- Y2SiS (I41/amd): r²SCAN formation energy -1.65 eV/atom
- zirconium trisulfide (ZrS3) (P21/m), 2D form, 2-layer-thick film: PBEsol electron affinity 4.95 eV
- tantalum ruthenium selenide Ta3RuSe8 (Cm), selenium-site bismuth (site 3 of 4), 1 of 16 replaced: MS-PBEl (remark: doubtful: it includes the strain energy of another functional's geometry) substitution energy 1.90 eV
- intermetallic Sc4FeZn3 (P4/mmm): MACE-MPA-0 (machine-learned potential) lowest optical phonon at the zone centre (negative if imaginary) 67.11 cm⁻¹
- hafnium zirconium copper silicide HfZrCuSi4 (Cmcm), (001) facet, 5.5 Å thick: r²SCAN mean distance to the nearest neighbour 2.489 Å, distance between the film's outermost nuclei 3.890 Å, shortest distance between two atoms 2.293 Å
- intermetallic Pd6AlCd (P4/mmm): PBEsol computed band gap 0.00 eV
- WReSe2S2, sheet: optB88-vdW density of states within about 0.4 eV of the Fermi level 0.411 states/eV per atom
- Lu2SiGeO7 (Cm): HSE06 computed band gap 6.14 eV
- intermetallic MgZr3Ti2 (P4/mmm), magnesium-site manganese, 1 of 4 replaced: PBEsol density of states within about 0.4 eV of the Fermi level 1.221 states/eV per atom, spin polarisation near the Fermi level -4.65 %, net spin moment of the cell 3.558 μB, largest spin moment on one atom 3.751 μB
- potassium aluminum fluoride K2AlF6 (P-3m1), (11-20) facet, 11.2 Å thick: r²SCAN work function 8.63 eV
- intermetallic PuAl3 (Pm-3m): PBEsol lattice constant a 4.206 Å; vs observed: a = 4.262 Å (Cu3Au type)
- InGa2AlP4 (P3m1), (11-20) surface, 9.8 Å film: HLE17 ionization energy 6.70 eV